Calculated properties

r2SCAN+rVV10 run on β-phase Si3N4 (0001) surface functionalized with NH2 at 6.0 groups/nm² and NH at 6.0 groups/nm², etch step (*N)2(*NH)SiF + HF(g) → (*N)2SiF2···*NH2 (HF adding across the Si-N back bond (to *NH); biaxially strained by +2%), 1.56 nm² cell (remark: this method missed its lab check on barriers) finished: intrinsic activation barrier (referenced to the adsorbed reactants) = 0.99 eV, transition-state energy relative to the separated reactants = 0.47 eV, energy barrier for the reverse reaction = 0.41 eV
r²SCAN run on α-quartz SiO2 in P3221, Al on Si's site next to C on Si's site, charge -1, C1 symmetry, local vibrational mode: the highest of 5, mainly a stretch of O-C (remark: may lie within the host's longitudinal optical band) finished: fraction of the mode's kinetic energy localized on the defect's C atom = 0.41, squared amplitude of the normalised mass-weighted eigenvector on one O atom at a distance of 1.32 Å from the defect C = 0.29, tilt of the defect C atom's oscillation direction away from the c-axis = 42 °